Crystal & Space group & Case & Theory & Remark & Result \\
\hline
an O vacancy near the interface of amorphous SiO2 on β-Ga2O3(-201) & - & 2.9 Å into the β-Ga2O3 from interface 1, at a site bonded to 4 Ga, Fermi level at the VBM of β-Ga2O3, against O2 molecules & DFT-HSE06 & one site in one model; not converged with the cell's size; not checked against measurements & formation energy (charge +2) -1.37 eV; formation energy (charge -2) 12.07 eV \\
adsorbed SiClOCH(CH3)2 splitting into adsorbed CH3CH(CH3)O and SiCl on the C54-TiSi2(131) slab (Si/Ti-terminated, axes a < b < c) & - & - & r2SCAN+rVV10//rev-vdW-DF2 & the same calculation in rev-vdW-DF2 missed its lab check & activation barrier from the adsorbed reactant 0.52 eV \\
amorphous Si2N2O & - & reaction Si-O + CH3OH → Si-OCH3 + H-O of one molecule with one Si-O bond, at one 1.61 Å bond picked as typical, with the attacked Si bonded to 3 O and 1 N, and the leaving O to 2 Si at an angle of 114° to the bond, with the molecule beside it, before it reacts & r2SCAN+rVV10 & a learned potential made the glass & distance from the attacked Si to the leaving O 1.63 Å; distance from the attacked Si to the molecule's O 1.92 Å; distance from the molecule's O to the transferred H 1.00 Å; distance from the leaving O to the transferred H 2.95 Å \\
a-InGaZnO (In:Ga:Zn = 1:3:6) & - & O atom (bonded to 4 Zn; 2.94 Å from the defect) at interstitial H (charge -1; as H on metal; nearest metals Zn at 1.7 Å, Zn at 1.7 Å, Ga at 2.9 Å, Zn at 3.1 Å and Ga at 3.4 Å) & HSE06 on r2SCAN geometries & such values missed their lab check; a learned potential made the glass; usually not the lowest form at this charge & quadrupole coupling C_Q of ¹⁷O -2.15 MHz \\
the reaction MoF6* + BH2* → MoF5* + BH2F* on Mo(111) & - & - & rev-vdW-DF2 & this method missed its lab check; the path may rise further; only an estimate, as no saddle converged & activation barrier from the separately adsorbed reactants 0.28 eV \\
indium zinc oxide (amorphous, 5 In per 1 Zn) & - & O atom (bonded to 3 In and 1 Zn; 2.11 Å from the defect) at interstitial H (charge +1; as a hydroxyl; nearest metals Zn at 2.3 Å, Zn at 2.3 Å, In at 2.5 Å, In at 2.6 Å and In at 2.7 Å) & HSE06 on r2SCAN geometries & such values missed their lab check; a learned potential made the glass & quadrupole coupling C_Q of ¹⁷O 2.05 MHz \\
formation of adsorbed 1,5-cyclooctadiene and O* from cyclo[CH(O)CH2CH2CHCHCH2CH2CH]* on Ir(100) & - & cod: 1,5-cyclooctadiene & rev-vdW-DF2 & - & O-C distance in the transition state (breaking bond) 2.08 Å; magnitude of the transition state's imaginary frequency (rigid slab) 318 cm-1; net Bader charge on the adsorbate in the transition state -0.68 e; zero-point correction to the forward barrier -0.07 eV \\
a-InGaZnO (In:Ga:Zn = 5:1:6) & - & O atom (bonded to 2 In and 2 Zn; 3.46 Å from the defect) at an O vacancy (charge +2; the missing O was bonded to 4 Zn; nearest metals Zn at 2.5 Å, Zn at 2.6 Å, Zn at 2.6 Å, Zn at 2.9 Å and Zn at 3.0 Å) & DFT-r2SCAN & not checked against measurements; a learned potential made the glass; without the cell's charged background, about 0.2 eV higher per unit of positive charge; with the core hole its sign may differ & initial-state O 1s binding-energy shift (relative to its element's mean in the defect-free film) 0.02 eV; initial-state O 1s binding-energy shift (relative to the same atom without the defect) 0.18 eV \\
gas-phase oxidative addition NbHCp2 + CH3OH → NbH2(CH3O)Cp2 & - & - & transition-state theory with Eckart tunneling on PBE0-D3(BJ)//ωB97X-D3(BJ) & the same calculation in ωB97M-V missed its lab check on rates; needs a change of spin, so may be far slower; may be far slower at low pressure & log10 of the rate constant in cm³ molecule⁻¹ s⁻¹ (100 °C, singlet path, high-pressure limit) -18.2; log10 of the rate constant in cm³ molecule⁻¹ s⁻¹ (200 °C, singlet path, high-pressure limit) -17.7; log10 of the rate constant in cm³ molecule⁻¹ s⁻¹ (300 °C, singlet path, high-pressure limit) -17.2; log10 of the rate constant in cm³ molecule⁻¹ s⁻¹ (400 °C, singlet path, high-pressure limit) -16.9 \\
amorphous Ga-Zn oxide (Ga:Zn = 1:5) & - & Zn atom (bonded to 4 O; 3.74 Å from the defect) at an O vacancy (charge +2; the missing O was bonded to 1 Ga and 3 Zn; nearest metals Zn at 1.8 Å, Zn at 2.1 Å, Zn at 2.3 Å, Ga at 2.5 Å and Zn at 3.2 Å) & HSE06 on r2SCAN geometries & such values missed their lab check; a learned potential made the glass & quadrupole coupling C_Q of ⁶⁷Zn 16.2 MHz \\
adsorbate-free W (110) facet & - & Ru atom (bonded to 4 C, and to 4 W of the surface) of intact adsorbed (benzene)(1,3-cyclohexadiene)ruthenium, surface coverage 0.88 nm⁻² & PBEsol ΔSCF on r2SCAN+rVV10 geometries & its lab check passed, but had no case like this; partly dissociated, with a bond stretched by over 18%; its calibration, in a metal, may not carry over; less sure for a transition metal in a compound & core-level Ru 3d5/2 binding energy (from the Fermi level, calibrated to one measured line) 279.51 eV \\
Si-N bond-breaking reaction in wet etching of silicon nitride by aqueous F⁻ (cluster model Si(NH2)3-NH2) & - & 4 additional explicit water molecules, 1 M etchant, associative mechanism & DLPNO-CCSD(T)/CBS//B3LYP-D4 plus ωB97M-V/SMD solvation & this method missed its lab check & Gibbs energy of the reactant complex relative to the separated reactants (25 °C) 24.8 kJ/mol; Gibbs energy of the first transition state relative to the separated reactants (Si-F forms, 25 °C) 58.1 kJ/mol; Gibbs energy of the first intermediate relative to the separated reactants (adduct, 25 °C) 44.1 kJ/mol; Gibbs energy of the second transition state relative to the separated reactants (H transfer, 25 °C) 49.8 kJ/mol; Gibbs energy of the second intermediate relative to the separated reactants (adduct, 25 °C) 30.6 kJ/mol; Gibbs energy of the third intermediate relative to the separated reactants (adduct, 25 °C) 31.3 kJ/mol \\
uncovered Cu(100) substrate & - & one impact of a neutral 50 eV Ar atom, target at 0 K, bombarded at normal incidence, line of incidence 0.95 and 1.75 Å from two Cu atoms in the top surface plane, depth zero at the highest host atom, negative on the vacuum side & r2SCAN molecular dynamics & one trajectory, not a mean & gain in potential energy (at 0.8 fs) -0.03 eV; gain in potential energy (at 5 fs) -0.02 eV; gain in potential energy (at 9.2 fs) 0.16 eV; gain in potential energy (at 13.4 fs) 1.18 eV; gain in potential energy (at 17.7 fs) 7.27 eV; gain in potential energy (at 21.7 fs) 19.80 eV \\
bare bixbyite In2O3(111) & - & etch step CCl4(g) → CCl3 (near the surface, with no covalent bond to it) + Cl (on 2 In), where the CCl3 is held as a cation (CCl4 breaking its C-Cl bond), 1.78 nm² cell & r2SCAN+rVV10 & - & highest occupied level of the slab (before the step, relative to vacuum) -6.52 eV; lowest unoccupied level of the slab (before the step, relative to vacuum) -5.13 eV; change in the cell's outward dipole (at the transition state, from the surface before the step) 0.88 e Å \\
interstitial H near the SiO2/4H-SiC interfaces on both polar faces (model 3) & - & 2.4 Å into a-SiO2 from interface 2 (C-face 4H-SiC(000-1)/SiO2), coordinated by 1 O in charge state +1, by 1 O in charge state -1 & DFT-HSE06 & one site in one model; its rebonding leaves an atom further out short of a bond; involves a charge that breaks a bond of the interface's own; the H stays a proton, with its electrons on the stack's own atoms & net spin moment (charge state -1) 0.00 μB; length of the H atom's shortest bond, to O (charge state -1) 0.960 Å; intrinsic atomic orbital (IAO) charge of the H atom (charge state -1) 0.39 e \\
corundum (Al2O3) & - & substitutional phosphorus on the aluminum site (P_Al), charge state -1, C3 symmetry & PBEsol at r2SCAN's lattice & - & mean distance from P to 3 O neighbours (for the defect's P) 1.903 Å \\
adsorbate-free Co (0001) facet & - & surface Co atom (bonded to 9 Co, and to C and O of the adsorbate; level with the adsorbate-free surface's top heavy atom; one of 3 alike) beside intact adsorbed tricarbonyl(1,3-cyclohexadiene)ruthenium, surface coverage 1.19 nm⁻² & RPBE ΔSCF on r2SCAN+rVV10 geometries & its lab check passed, but had no case like this; its calibration, in a metal, may not carry over; about the mean of a spin-split line & core-level Co 2p3/2 binding energy (from the Fermi level, calibrated to one measured line) 778.19 eV \\
β-Si3N4(0001) with 6.0 NH2 and 6.0 NH per nm² & - & N atom (in a molecule with no bond to the surface; bonded to 2 C and Si; accepting an H bond from N; one of 2 alike) of intact adsorbed SiH2(NEt2)2, coverage 0.67 per nm² & r2SCAN ΔSCF on r2SCAN+rVV10 geometries & not checked against measurements & core-level N 1s binding-energy shift (relative to N bonded to 2 C and Si in gaseous SiH2(NEt2)2) -0.82 eV; initial-state part of the N 1s shift (relative to N bonded to 2 C and Si in gaseous SiH2(NEt2)2) 0.00 eV; final-state (screening) part of the N 1s shift (relative to N bonded to 2 C and Si in gaseous SiH2(NEt2)2) -0.82 eV \\
Cl-doped amorphous Ga-Zn-O (one Cl_O, Ga:Zn = 5:1) & - & site: O, original bonds: O–Ga 1.84 Å, O–Ga 1.92 Å, O–Ga 1.96 Å & DFT-r2SCAN & a learned potential made the glass; not checked against measurements; one site in one model & Fermi level, counted upwards from the conduction band minimum, at which the ion takes two electrons and parts into a neutral O vacancy and a distant ion (charge +1) 0.40 eV \\
orthorhombic (Pca2_1) HfO2(001) ferroelectric capacitor with Au(111) electrodes at zero bias & - & 8 cation layers thick, fcc Au strained to match the film, abrupt interfaces, single domain, polarization referenced to cubic fluorite & PBEsol with a finer k-mesh on r2SCAN+rVV10 geometries & the same calculation in HSE06 missed its lab check; an electrode reconstructed & hole barrier (interface that the polarization points toward) 1.46 eV \\
ordered In0.25Al0.75As & P-43m & substitutional iridium on the indium site (Ir_In), ordered phase of the alloy & DFT-HSE06 & - & zero phonon line (hole capture at charge -1) 1.13 eV; relaxation energy (hole capture at charge -1) 0.22 eV; mean phonon energy (hole capture at charge -1) 28 meV; lower bound on the Huang Rhys factor (hole capture at charge -1) 7.9; classical barrier to nonradiative capture (hole capture at charge -1) 0.93 eV; emission peak if radiative (hole capture at charge -1) 0.91 eV \\
HfCp(NMe2)3 adsorbed on bare GaN(10-10) & - & coverage 0.55 per nm², reacted: split into HfC9H17N2 (on Ga and N) and C2H6N (on Ga), 4 Hf-C and 1 Hf-N bonds opened & rev-vdW-DF2//r2SCAN+rVV10 & not checked against measurements; other products may be lower & reactive adsorption energy from the gas (negative if exothermic) -3.31 eV \\
β-Ga2O3 & C2/m & substitutional phosphorus on the oxygen site (P_O), oxygen site having 3 gallium neighbours, mean distance 1.87 Å, excess of spin-up over spin-down worth 1 μB at charge +2 and 0 μB at charge +1, charge +2 relaxed to a metastable form & DD-r2SCAN & one charge is never the lowest (negative U); such values missed their lab check & relaxation energy (charge +2, from the geometry of charge +1) 1.09 eV; Huang Rhys factor (charge +2, from the geometry of charge +1) 28; effective phonon energy (charge +2, along the +2/+1 configuration coordinate) 32 meV; relaxation energy (charge +1, from the geometry of charge +2) 1.29 eV; Huang Rhys factor (charge +1, from the geometry of charge +2) 31; effective phonon energy (charge +1, along the +2/+1 configuration coordinate) 36 meV \\
the gas-phase ligand exchange Rh(EtCp)(chd) + Al(CH3)3 → Rh(CH3)(chd) + Al(EtCp)(CH3)2 & - & chd: 1,3-cyclohexadiene & ωB97X-D3(BJ) & - & Rh-C distance (reacting bond in the first reactant) 2.21 Å; Rh-C Mayer bond order (reacting bond in the first reactant) 1.84; Hirshfeld charge on the Rh in the first reactant 0.33 e; Al-C distance (reacting bond in the second reactant) 1.96 Å; Al-C Mayer bond order (reacting bond in the second reactant) 1.05; Hirshfeld charge on the Al in the second reactant 0.59 e \\